Sc3Cu4 (space group I4/mmm) | r²SCAN | DOS within ~0.2 eV of E_F: 0.516 states/eV per atom | degree of spin polarisation around E_F: 30.22 % | Hill-averaged shear modulus G_H: 42.77 GPa | aggregate Young's modulus Y (VRH): 111.5 GPa | C11: 130.4 GPa | C12: 77.88 GPa